{"formula": "MgIrLi₂ intermetallic", "sg": "I4/mmm", "xc": "optB86b-vdW", "remark": "doubtful", "average DOS within approximately ±0.2 eV of the Fermi level [states/eV per atom]": 0.473, "mean Fermi velocity ⟨vF⟩ [10⁵ m/s]": 4.488}
{"formula": "scandium gallium telluride Sc₅GaTe₄", "sg": "I4/m", "case": "under 2 GPa", "xc": "r2SCAN-L", "average DOS within approximately ±0.2 eV of the Fermi level [states/eV per atom]": 0.515}
{"formula": "PbO2", "sg": "Fm-3m", "case": "at 1.5 GPa", "xc": "HSE06 hybrid DFT", "average DOS within approximately ±0.2 eV of the Fermi level [states/eV per atom]": 0.147}
{"formula": "Cr₂Pd₃Pt₅ intermetallic", "sg": "Pm", "case": "AFM stacking of FM (001) layers", "xc": "AM05", "average DOS within approximately ±0.2 eV of the Fermi level [states/eV per atom]": 1.296, "maximum spin magnetic moment on a single atom [μB]": 2.628}
{"formula": "platinum copper fluoride PtCuF₄", "sg": "Immm", "xc": "r2SCAN+D3(BJ)", "average DOS within approximately ±0.2 eV of the Fermi level [states/eV per atom]": 0.257, "spin polarization near EF [%]": -81.70, "maximum spin magnetic moment on a single atom [μB]": 0.571}
{"formula": "CaLa2CoBi", "sg": "Imma", "case": "-1% biaxial strain in the (001) plane", "xc": "r2SCAN meta-GGA", "average DOS within approximately ±0.2 eV of the Fermi level [states/eV per atom]": 0.579, "strain energy per atom [meV atom⁻¹]": 1.949, "half-trace of the in-plane stress tensor (compression negative) [GPa]": -1.068}
{"formula": "MgTiCdGa", "sg": "Pmmm", "xc": "r2SCAN meta-GGA", "average DOS within approximately ±0.2 eV of the Fermi level [states/eV per atom]": 0.446, "mean Fermi velocity ⟨vF⟩ [10⁵ m/s]": 4.498}
{"formula": "titanium tantalum thallium carbide Ti₃TaTl₂C₂", "sg": "P3m1", "xc": "HSE06 hybrid DFT", "average DOS within approximately ±0.2 eV of the Fermi level [states/eV per atom]": 0.260}
{"formula": "B1 scandium monoselenide", "case": "ε_biax = -3% in the (111) plane", "xc": "GW (G0W0@PBEsol)", "average DOS within approximately ±0.2 eV of the Fermi level [states/eV per atom]": 0.531, "mean Fermi velocity ⟨vF⟩ [10⁵ m/s]": 7.067}
{"formula": "CoNi7", "sg": "Fm-3m", "case": "-1.5% biaxial strain in the (001) plane", "xc": "r2SCAN meta-GGA", "average DOS within approximately ±0.2 eV of the Fermi level [states/eV per atom]": 1.036, "spin polarization near EF [%]": -76.81, "maximum spin magnetic moment on a single atom [μB]": 1.900}
{"formula": "barium calcium ruthenium oxide Ba₂CaRuO₆", "sg": "I4/m", "xc": "mBEEF", "remark": "not the ground state", "average DOS within approximately ±0.2 eV of the Fermi level [states/eV per atom]": 0.507, "spin polarization near EF [%]": 100, "maximum spin magnetic moment on a single atom [μB]": 1.398}
{"formula": "MoPt2-type VPt₂", "sg": "Immm", "xc": "r2SCAN meta-GGA", "average DOS within approximately ±0.2 eV of the Fermi level [states/eV per atom]": 0.652, "mean Fermi velocity ⟨vF⟩ [10⁵ m/s]": 4.886, "Hill shear modulus [GPa]": 122.8, "VRH-averaged elastic modulus E [GPa]": 319.9, "polycrystalline Poisson's ratio ν (Hill average)": 0.302, "longitudinal sound velocity vl (polycrystalline) [km s⁻¹]": 5.055}